KLi$_{3}$Br$_{4}$ (space group No. 221) by GGA-PBEsol (remark: doubtful: the cell and its end members may not have kept one structure) → ΔH$_{mix}$ relative to LiBr (Fm$\bar{3}$m) and KBr (Fm$\bar{3}$m) 124.8 meV atom⁻¹
K$_{3}$LiBr$_{4}$ (space group No. 221) by PBE+D3 (remark: doubtful: the cell and its end members may not have kept one structure) → ΔH$_{mix}$ relative to LiBr (Fm$\bar{3}$m) and KBr (Fm$\bar{3}$m) 97.40 meV atom⁻¹